First-principles data

Formula  System  Method  Remark  d(C–H) [Å]  C(surface)-F(adsorbate) bond distance [Å]
(101) surface of α-cristobalite SiO2 bearing 2.4 trimethylsiloxy and 2.4 OH groups per square nanometer  surface C atom (bonded to 3 H, and to F of the adsorbate; 0.9 Å below the adsorbate-free surface's top heavy atom) beside reacted F2 (split into F (on Si) and CH3F (with CH3 from the slab, with no bond to the surface)), coverage 0.61 per nm²  r²SCAN+rVV10  one of several forms of this termination; other products may be lower  1.09  1.41